Calculated properties

Q: What does DFT-PBEsol give for a Hf$_{4}$CN$_{3}$(110) slab in P4/mmm (film 9.1 angstroms in thickness)?
A: The work function φ is 2.42 eV.

Task: estimate the rVV10 result for Se$_\text{W}^{×}$ (next to 5 S and 1 Se) in TaW$_{3}$S$_{7}$Se in Pm (calculated in a cell of 24 atoms).
Answer: D(E) averaged from about 0.4 eV below to about 0.4 eV above E$_{F}$ 0.395 states/eV per atom